- excess Mn atom in non-crystalline InGaZnO4, mean over cells' lowest sites: r2SCAN (remark: not checked against measurements; a learned potential made the glass) ε(4+/3+) − E_v 0.36 eV
- GaN, O dopant on a N site next to the N vacancy (ON–VN), net spin 1 μB at charge +1 and 0 μB at charge 0: HSE06 ε(+/0) − E_v 2.54 eV, donor ionization energy (+/0) 0.67 eV
- quartz (SiO2) in P3_221, Al dopant on a Si site next to the O vacancy (AlSi–VO), net spin 1 μB at charge 0 and 0 μB at charge -1: HSE06 (remark: one charge is never the lowest (negative U)) acceptor ionization energy (0/−) 3.57 eV, E_c − ε(0/−) 4.25 eV
- Al3GaP4 in P-43m, Ba dopant on an Al site (BaAl), an ordered alloy: DD-RSH-CAM (remark: a lower state may be missing; this method missed its lab check) ε(2+/+) − E_v 0.36 eV, E_c − ε(2+/+) 2.10 eV, ε(+/0) − E_v 0.64 eV, donor ionization energy (+/0) 1.82 eV, acceptor ionization energy (0/−) 1.18 eV, E_c − ε(0/−) 1.28 eV
- zincblende ZnS in F-43m, Br dopant on a S site (BrS): DD-RSH-CAM + a hydrogenic model with r2SCAN's band mass (remark: this method missed its lab check) ε(+/0) − E_v 4.06 eV, donor ionization energy (+/0) 0.04 eV
- an adatom of F on free-standing monolayer MoS2 (2H) under 2% biaxial tension: r2SCAN+rVV10 (remark: such values missed their lab check) ε(+/0) − E_v 0.49 eV, donor ionization energy (+/0) 0.81 eV, charge-state transition energy E(+1/0) on the absolute vacuum scale -5.53 eV, acceptor ionization energy (0/−) 1.02 eV, E_c − ε(0/−) 0.27 eV, charge-state transition energy E(0/-1) on the absolute vacuum scale -4.99 eV
- luzonite AlGa3As4, Cr dopant on an Al site (CrAl), an ordered alloy: r2SCAN with HSE06 band edges (remark: less sure for a partly filled d or f shell; this method missed its lab check) ε(+/0) − E_v 0.42 eV, donor ionization energy (+/0) 1.25 eV, acceptor ionization energy (0/−) 0.96 eV, E_c − ε(0/−) 0.71 eV
- Al3InP4 in P-43m, Ta in an interstitial position (Ta_i), an ordered alloy: G0W0@r2SCAN + r2SCAN relaxation energies (remark: a lower state may be missing; spin-orbit coupling matters here, and is left out; less sure for a partly filled d or f shell; a charge may not be stable; the host's gap may be too narrow; not converged with the cell's size; not checked against measurements) acceptor ionization energy (0/−) 2.48 eV
- one W interstitial in phosphorus-doped silica glass with one P per eight Si, mean over cells' lowest sites: PBEsol on r2SCAN geometries (remark: not checked against measurements; the glass is a bond-switching model; this method may prefer other sites) ε(3+/2+) − E_v 0.11 eV
- Y adatom defect on a suspended 1T-PtSe2 monolayer: dielectric-dependent range-separated hybrid r2SCAN (remark: a charge is only barely stable; such values missed their lab check) ε(2+/+) − E_v 0.07 eV, E_c − ε(2+/+) 2.40 eV, charge-state transition energy E(+2/+1) on the absolute vacuum scale -6.37 eV
- O adsorbed on free-standing single-layer SnO: HSE06 (remark: the adatom has sunk in, nearly as a split interstitial; such values missed their lab check) ε(2+/0) − E_v 0.62 eV, E_c − ε(2+/0) 3.37 eV, charge-state transition energy E(+2/0) on the absolute vacuum scale -5.48 eV
- diamond cubic Si in Fd-3m, Au on Si's site next to interstitial Li, in its lowest form at each charge: HSE06 (remark: the spin is unsure) ε(+/0) − E_v 0.26 eV, dε(+1/0)/dP, referenced to the VBM -6 meV/GPa, pressure coefficient of E_C − ε(+1/0) -12 meV/GPa
- WO3 in P2_1/c, Rh dopant on a W site (RhW): r2SCAN with HSE06 band edges (remark: less sure for a partly filled d or f shell; the host's gap is unsure) ε(3+/+) − E_v 0.74 eV, E_c − ε(3+/+) 2.37 eV, ε(+/0) − E_v 0.87 eV, donor ionization energy (+/0) 2.24 eV, acceptor ionization energy (0/−) 1.30 eV, E_c − ε(0/−) 1.81 eV
- ZnGaInO4 in P2/m, Hf dopant on an In site next to a W dopant on an In site (HfIn–WIn), with its cations ordered, on the In site with 6 O neighbours at a mean 2.19 Å and the In site with 6 O neighbours at a mean 2.19 Å, net spin 1 μB at charge +3 and 2 μB at charge +2, in a metastable form at charge +3: HSE06 (remark: the pair isn't bound at some charges) ε(3+/2+) − E_v 2.31 eV, E_c − ε(3+/2+) 0.71 eV
- excess Co atom in non-crystalline Si4O5N2, mean over cells' lowest sites: HSE06 on r2SCAN geometries (remark: not checked against measurements; a learned potential made the glass; charge or spin leaves the guest in some cells; an electronic state is unsure) ε(+/0) − E_v 3.04 eV, acceptor ionization energy (0/−) 3.90 eV
- monoclinic ZrO2 in P21/c, Ge on Zr's site next to Ta on Zr's site, in its lowest form at each charge: HSE06 (remark: its two charges lie on unlike sites or axes; not checked against measurements) ε(+/−) − E_v 3.68 eV, dε(+1/-1)/dP, referenced to the VBM 34 meV/GPa, pressure coefficient of E_C − ε(+1/-1) -38 meV/GPa
- cubic La2O3 in Ia-3, interstitial Ru: G0W0@r2SCAN + r2SCAN relaxation energies (remark: a lower state may be missing; less sure for a partly filled d or f shell; r2SCAN misplaces the host's 4f levels; the host's gap may be too narrow; not converged with the cell's size; not checked against measurements) ε(3+/2+) − E_v 1.92 eV, ε(2+/+) − E_v 3.51 eV, ε(+/0) − E_v 3.82 eV
- Zn substituting for Hf in free-standing monolayer 1T-HfS2: r2SCAN+rVV10+SOC (remark: one charge is never the lowest in HSE06 (negative U); such values missed their lab check) ε(2+/+) − E_v 0.10 eV, E_c − ε(2+/+) 1.46 eV, charge-state transition energy E(+2/+1) on the absolute vacuum scale -6.54 eV, ε(+/0) − E_v -0.25 eV, donor ionization energy (+/0) 1.82 eV, charge-state transition energy E(+1/0) on the absolute vacuum scale -6.89 eV
- Si2CN4 in Aea2, Sn dopant on a C site (SnC): r2SCAN with HSE06 band edges (remark: the host's gap may be too narrow) acceptor ionization energy (0/−) 2.77 eV, E_c − ε(0/−) 3.01 eV, ε(−/2−) − E_v 3.52 eV, E_c − ε(−/2−) 2.25 eV
- sapphire (Al2O3), Te dopant on an O site (TeO), net spin 0 μB at charge +4 and 1 μB at charge +3: r2SCAN (remark: it has rearranged away from the named sites; one charge is never the lowest (negative U); an unsure charge correction; this method missed its lab check) ε(4+/3+) − E_v 2.57 eV, E_c − ε(4+/3+) 4.58 eV
- single Sn impurity in hydrogenated a-SiC with 42% H, mean over cells' lowest sites: r2SCAN (remark: not checked against measurements; the glass is a bond-switching model; inside a band) ε(2+/+) − E_v -0.10 eV
- wurtzite ZnO in P63mc, Ga on Zn's site next to N on O's site, in its lowest form at each charge: HSE06 (remark: not checked against measurements) ε(+/0) − E_v 0.60 eV, dε(+1/0)/dP, referenced to the VBM -16 meV/GPa, pressure coefficient of E_C − ε(+1/0) 33 meV/GPa
- Al7BN8 in Cm, Pt dopant on an Al site (PtAl), an ordered alloy, on the 4b site with 4 N neighbours at a mean 1.90 Å: r2SCAN with HSE06 band edges (remark: spin-orbit coupling matters here, and is left out; less sure for a partly filled d or f shell; the host's gap may be too narrow) ε(−/2−) − E_v 3.29 eV, E_c − ε(−/2−) 1.80 eV
- Al2SbAs in P-4m2, Mg dopant on an Al site (MgAl), an ordered alloy: DD-RSH-CAM (remark: spin-orbit coupling matters here, and is left out; may be too deep; not converged with the cell's size; this method missed its lab check) acceptor ionization energy (0/−) 0.36 eV, E_c − ε(0/−) 1.06 eV
- Ge4Se3S in P-1, interstitial Ti, an ordered alloy: HSE06 (remark: a lower state may be missing; less sure for a partly filled d or f shell; a charge may not be stable; this method missed its lab check) ε(2+/+) − E_v 0.93 eV, E_c − ε(2+/+) 0.53 eV, ε(+/0) − E_v 0.96 eV, donor ionization energy (+/0) 0.51 eV, acceptor ionization energy (0/−) 1.08 eV, E_c − ε(0/−) 0.38 eV
- an extra Ir atom in amorphous La2O3, mean over cells' lowest sites: r2SCAN+rVV10 on r2SCAN geometries (remark: not checked against measurements; a learned potential made the glass; charge or spin leaves the guest in some cells) ε(+/0) − E_v 2.52 eV
- tausonite (TiSrO3), Au in an interstitial position (Au_i): DD-RSH-CAM (remark: a lower state may be missing; spin-orbit coupling matters here, and is left out; less sure for a partly filled d or f shell; this method missed its lab check) ε(3+/+) − E_v 2.60 eV, E_c − ε(3+/+) 1.67 eV
- monoclinic HfO2, Sc dopant on a Hf site next to a W dopant on a Hf site (ScHf–WHf), in its lowest form at each charge: HSE06 (remark: not checked against measurements) acceptor ionization energy (0/−) 3.72 eV, dε(0/-1)/dP, referenced to the VBM 15 meV/GPa, pressure coefficient of E_C − ε(0/-1) -14 meV/GPa
- ScAl7N8 in Cm, Ce on Sc's site, an ordered alloy: r2SCAN with HSE06 band edges (remark: less sure for a partly filled d or f shell; a charge may not be stable; the host's gap may be too narrow; not checked against measurements) acceptor ionization energy (0/−) 5.30 eV, E_c − ε(0/−) 0.04 eV
- MgO, C dopant on an O site (CO), net spin 2 μB at charge 0 and 1 μB at charge -1: HISS (remark: this method missed its lab check) acceptor ionization energy (0/−) 4.47 eV, E_c − ε(0/−) 3.34 eV
- monoclinic As2Se3, Bi dopant on a Se site (BiSe), on the 4e site with 2 As neighbours at a mean 2.45 Å: r2SCAN+rVV10 with HSE06 band edges (remark: spin-orbit coupling matters here, and is left out; a charge may not be stable; this method missed its lab check) ε(3+/2+) − E_v 0.05 eV, E_c − ε(3+/2+) 1.95 eV, ε(2+/+) − E_v 0.07 eV, E_c − ε(2+/+) 1.93 eV
- CH2 on N's site in free-standing monolayer h-BN: rev-vdW-DF2 (remark: the same atoms are lower as another defect; such values missed their lab check) ε(+/0) − E_v 1.48 eV, charge-state transition energy E(+1/0) on the absolute vacuum scale -4.49 eV, acceptor ionization energy (0/−) 2.05 eV, charge-state transition energy E(0/-1) on the absolute vacuum scale -3.92 eV